When an aluminum-on-silicon substitution neighboring an oxygen-on-nitrogen substitution (AlSi–ON) in beta-Si3N4 (N site with Si coordination number 3 and average bond distance 1.73 Å, supercell moment 0 μB for charge 0, 1 μB for charge -1) is calculated with DD-r2SCAN (remark: one charge is never the lowest (negative U); one vibration describes it poorly; such barriers missed their lab check, and real ones can be far lower), the classical hole capture barrier at charge -1 from the configuration coordinate diagram is 1.99 eV.